r²SCAN predicts that a Ga atom (bonded to 4 O; 2.74 Å from the defect) at interstitial H (charge +1; as a hydroxyl; nearest metals Zn at 2.3 Å, Zn at 2.4 Å, In at 2.5 Å, Ga at 2.7 Å and Ga at 3.4 Å) in low-density amorphous InGaZnO4 (5.53 g/cm³) (remark: such values missed their lab check; a learned potential made the glass; the sign means little, as η is near 1) has a quadrupole interaction constant C_Q of the ⁷¹Ga nucleus of -14.9 MHz and an electric field gradient asymmetry parameter of 0.93.